{"formula": "amorphous multicomponent oxide with In, Ga and Zn cations in a mole ratio of 2:1:1", "case": "Ga atom (bonded to 4 O; to 5 O without the defect; 2.95 Å from the defect) at an O vacancy holding one H (charge +1; as H on metal; the missing O was bonded to 1 In, 2 Ga and 1 Zn; nearest metals Ga at 1.8 Å, Zn at 1.8 Å, In at 2.2 Å, Ga at 2.9 Å and In at 3.7 Å)", "xc": "HSE06 on r²SCAN geometries", "remark": "such values missed their lab check; a learned potential made the glass", "⁷¹Ga quadrupole coupling constant (C_Q) [MHz]": 20.7}
{"formula": "amorphous ternary oxide containing indium and gallium in a mole ratio of 1 to 5", "case": "Ga atom (bonded to 5 O at 1.90 to 1.93 Å), defect-free, quenched sample 4", "xc": "LAK on r²SCAN geometries", "remark": "such values missed their lab check; a learned potential made the glass", "⁷¹Ga quadrupole coupling constant (C_Q) [MHz]": 20.1}
{"formula": "amorphous In-Ga-Zn oxide (In:Ga:Zn = 3:2:1)", "case": "Ga atom (bonded to 5 O; 3.26 Å from the defect) at an O vacancy with one H 6.8 Å away (charge +1; as H on metal; the missing O was bonded to 2 In, 1 Ga and 1 Zn; the metals nearest to the vacant site are Zn at 1.9 Å, In at 1.9 Å, Ga at 2.3 Å, In at 2.5 Å and In at 3.4 Å)", "xc": "HSE06 on r²SCAN geometries", "remark": "such values missed their lab check; a learned potential made the glass; includes a lasting rearrangement of the glass", "⁷¹Ga quadrupole coupling constant (C_Q) [MHz]": 10.2}
{"formula": "amorphous multicomponent oxide with In, Ga and Zn cations in a mole ratio of 1:3:2", "case": "Ga atom (bonded to 4 O; 2.78 Å from the defect) at interstitial H (charge +1; as a hydroxyl; nearest metals Zn at 2.3 Å, In at 2.6 Å, Ga at 2.8 Å, Zn at 2.9 Å and Ga at 2.9 Å)", "xc": "HSE06 on r²SCAN geometries", "remark": "such values missed their lab check; a learned potential made the glass; includes a lasting rearrangement of the glass", "⁷¹Ga quadrupole coupling constant (C_Q) [MHz]": 13.4}